Simulation summary

* reaction Mo2N(s) + MoO2Br2(g) → MoBr2(s) + MoO2(s) + MoN(s): RPBE//rev-vdW-DF2 (remark: this method missed its lab check, putting depositions too far uphill) ΔEel for the reaction -0.66 eV, ΔrG at 200 °C, pi = 1 bar for every gas 0.60 eV, ΔrG at 300 °C, pi = 1 bar for every gas 0.85 eV, ΔrG at 400 °C, pi = 1 bar for every gas 1.10 eV
* bond-switch-generated a-SiO2 of normal density, reaction Si-O + HCl → Si-Cl + H-O of one molecule with one Si-O bond, unreacted host alone, at one 1.64 Å bond selected for a low saddle-point energy, between the attacked Si (bonded to 4 O) and the leaving O (bonded to 2 Si, bond angle 113°): r2SCAN+rVV10 (remark: the glass is a bond-switching model) net atomic charge on the attacked Si (Bader) 3.25 e, partial charge (Bader) on the leaving O -1.63 e
* O vacancy with added F near the amorphous ZrO2/amorphous SiO2 interface, a-ZrO2 side of interface 1, d = 0.3 Å: HSE (remark: one site in one model; a lower structure may be missing; not checked against measurements) binding energy (positive if bound) relative to interstitial F 4.9 Å into the amorphous SiO2, Fermi level at the VBM of amorphous ZrO2 3.42 eV, F dissociation energy to interstitial F 4.9 Å into a-SiO2, EF at mid-gap of a-ZrO2 3.42 eV
* adsorbed CH2C → adsorbed CHC + adsorbed H on θ-CuAl2(101) with Al/Cu termination: harmonic transition-state theory on RPBE//rev-vdW-DF2 log10(k_rev/s⁻¹) at 300 °C, per site at unit coverages 6.6